DFT results

compound; case; method; remark; energetically favored charge state with the Fermi level at the top of the valence band of amorphous InGaZnO4 [e]; thermodynamically stable charge state for EF at the a-InGaZnO4 CBM [e]
interstitial O near the interface of amorphous SiO2 on amorphous InGaZnO4; 2.9 Å into the amorphous InGaZnO4 from interface 2, bonded to 2 O + 1 Zn at charge +2, bonded to 1 In + 1 Si + 2 Zn at charge -2; TASK; "one site in one model; shallow levels aren't counted; includes a wider rearrangement of the stack; its depth differs with its charge"; 1; -2